Simulation summary

Formula  Case  Theory  Remark  Result
Si(111) covered by 1 ML F (one per top Si atom)  etch step (*Si)3Si• + CF4(g) → (*Si)3SiF + CF3(g) (the dangling bond taking F from CF4), 1.15 nm² supercell  RPBE//r²SCAN+rVV10  not checked against measurements  adsorption energy of the unreacted molecule (negative = exothermic) 0.13 eV; energy of reaction between the separated reactants and the separated products -0.18 eV; reaction energy from the separated reactants to the adsorbed products, before desorption -0.03 eV; E_des(product) -0.15 eV
amorphous SiO₂ surface with an OH density of 4.1 nm⁻²  etch step (*O)3Si(OH) + HF(g) → (*O)2SiF(OH) + *OH (HF breaking the Si-O back bond, with a neighbouring group of the surface as the proton's relay), initial Si site coordination: 4 O at 1.60/1.63/1.64/1.64 Å, A_cell = 1.45 nm²  rev-vdW-DF2//r²SCAN+rVV10  not checked against measurements; one patch of a glass that a learned potential made; one site of one small amorphous model; the surface is metastable, as it has a lower form  adsorption energy of the unreacted molecule (negative = exothermic) -0.56 eV